* delta-tungsten mononitride: PBEsol (remark: doubtful: the k-mesh, or the interpolation on it, may be too coarse) density of states within about 0.2 eV of the Fermi level 0.496 states/eV per atom
* Ba₃ZrTi₂O₉ (space group Pmm2, no. 25), P = 16 GPa: r²SCAN (remark: doubtful) hole mass (harmonic mean over directions) 1.242 m_e
* CoNi2Si6 (space group I4/mmm), +6.75% shear strain between [001] and [100]: GFN1-xTB (tight binding) (remark: doubtful: this method may have relaxed the cell to another structure than the given one) energy relative to the unstrained cell 5.360 meV/atom, shear stress 2.709 GPa
* HgZn₄Te₅ (space group I4̄, no. 82): Stillinger-Weber (force field) lowest optical phonon at the zone centre (negative if imaginary) 63.93 cm⁻¹
* CoRu₂Si₆ (space group Immm, no. 71): PBE volume 14.2 Å³ per atom
* manganese monoselenide (space group I4̄m2, no. 119): PBE lattice constant a 4.141 Å, lattice constant c 5.714 Å, density 4.538 g/cm³, mean distance to the nearest neighbour 2.516 Å, shortest distance from Se to its first shell of neighbours 2.516 Å, longest distance from Se to its first shell of neighbours 2.516 Å [observed: MnSe (Fm-3m): density 5.45 g/cm³]
* InAlAsSb (space group R3m, no. 160): PBE+SOC density of states at the Fermi level 0.014 states/eV per atom
* In₃AlO₆ (space group Cm, no. 8): PBEsol volume 12.1 Å³ per atom
* HfVO₄ (space group Pmc2₁, no. 26), uniaxial strain ε = -0.5% along [001]: LDA density of states within about 0.4 eV of the Fermi level 0.297 states/eV per atom, largest spin moment on one atom 0.800 μB
* Y₂GeSiO₇ (space group Cm, no. 8): PBE mean electron effective mass 0.49 electron masses
* Ge₂Si₅ (space group R3m, no. 160): PBE formation energy 0.02 eV per atom
* BeZnO₂ (space group P3m1, no. 156), uniaxial strain ε = -1.5% along [11̄00]: PBE0@PBE calculated band gap 4.66 eV